Calculations on an N vacancy with added H near the interface of Si3N4 on the polar faces of GaN (1.4 Å into the amorphous Si3N4 from interface 2, the N face, (000-1), of GaN against Si3N4) with r²SCAN (remark: one site in one model; the passivant doesn't stay bonded at the defect; its depth differs with its charge; not checked against measurements) yield a H binding energy E_b (free-atom reference, E_F at the GaN VBM, positive = bound) of 5.10 eV and a binding energy relative to an isolated H atom with the Fermi level at midgap of GaN (positive = bound) of 3.92 eV.
Calculations on carbon substituting for oxygen together with added hydrogen near the amorphous SiO2/amorphous InGaZnO4 interface (distance from interface 1 into the amorphous InGaZnO4: 1.7 Å) with HSE06 (remark: one site in one model; includes a wider rearrangement of the stack; not checked against measurements) yield a H binding energy at fixed charge state q = +2 (free-atom reference, positive = bound) of 1.88 eV and a H binding energy at fixed charge state q = +1 (free-atom reference, positive = bound) of 2.87 eV.
Calculations on a germanium dangling bond with three germanium neighbors after hydrogen addition, close to the interface of GeO2 with Ge(110) (distance from interface 1 into the Ge: 0.9 Å) with r²SCAN (remark: one site in one model; a lower structure may be missing; not checked against measurements) yield a H binding energy at fixed charge state q = 0 (free-atom reference, positive = bound) of 3.12 eV, a BE relative to gas-phase atomic H (E_F − E_V = 0 in Ge, positive = favorable binding) of 3.03 eV, a binding energy E_b with respect to a free H atom (E_F at Ge mid-gap, E_b > 0 if bound) of 2.90 eV and an energy gained on binding a free hydrogen atom when the Fermi level lies at the conduction band minimum of germanium of 2.77 eV.
With HISS, we obtain for an interfacial As dangling bond backed by three Ga, with H added, in HfO2/GaAs(110) (d = 1.1 Å from interface 2 into GaAs, lower GaAs(110)/HfO2 interface) (remark: one site in one model; a lower structure may be missing; not checked against measurements) a H binding energy at fixed charge state q = 0 (free-atom reference, positive = bound) of 3.08 eV, a H binding energy E_b (free-atom reference, E_F at the GaAs VBM, positive = bound) of 3.08 eV, a binding energy relative to an isolated H atom with the Fermi level at midgap of GaAs (positive = bound) of 2.59 eV and a H removal energy referenced to the free atom at E_F = E_v + E_g of GaAs (positive if bound) of 1.78 eV.
With HSE06, we obtain for Al on Si's site with added H near the interface of nitrided SiO2 on 4H-SiC(11-20) (2.1 Å on the 4H-SiC side of interface 1) (remark: one site in one model; the passivant doesn't stay bonded at the defect; its depth differs with its charge; not checked against measurements) a H binding energy at fixed charge state q = -1 (free-atom reference, positive = bound) of -0.34 eV.
Calculations on V_O + H near the interface of a-ZrO2 on a-SiO2 (distance from interface 1 into the amorphous ZrO2: 0.3 Å) with HISS (remark: one site in one model; a lower structure may be missing; the passivant doesn't stay bonded at the defect; includes a wider rearrangement of the stack; not checked against measurements) yield a H binding energy at fixed charge state q = +2 (free-atom reference, positive = bound) of 0.78 eV, an energy required to remove the H atom to a free atom, with the Fermi level at the VBM of amorphous ZrO2 of 6.01 eV and an energy gain on capture of a free H atom (positive if bound), Fermi level at the centre of the a-ZrO2 gap of 3.08 eV.
Calculations on V_O + H near the interface of a-Al2O3 on a-InGaZnO4 (distance from interface 1 into the amorphous Al2O3: 2.0 Å) with HSE06 (remark: one site in one model; the defect moves or rebonds away from this site; a lower structure may be missing; the passivant doesn't stay bonded at the defect; its depth differs with its charge; not checked against measurements) yield a H binding energy at fixed charge state q = +2 (free-atom reference, positive = bound) of 0.84 eV.
With r²SCAN, we obtain for a Si vacancy with added H near the interface of HfO2/SiO2 on Si0.75Ge0.25(001) strained to Si (3.1 Å into the Si0.75Ge0.25 from interface 1, its upper (001) face against SiO2) (remark: one site in one model; the defect moves or rebonds away from this site; not checked against measurements) a H binding energy at fixed charge state q = -2 (free-atom reference, positive = bound) of 2.59 eV, a binding energy relative to an isolated H atom with the Fermi level at midgap of Si0.75Ge0.25 (positive = bound) of 3.04 eV and a H removal energy referenced to the free atom at E_F = E_v + E_g of Si0.75Ge0.25 (positive if bound) of 2.75 eV.